Calculated properties

crystal  space group  method  distance between the nearest platinum and antimony atoms [angstrom]  distance between the nearest francium and platinum atoms [angstrom]  distance between the nearest francium and antimony atoms [angstrom]
Fr2PtSb2  Cmcm, orthorhombic  r2SCAN+rVV10  2.66  3.48  3.88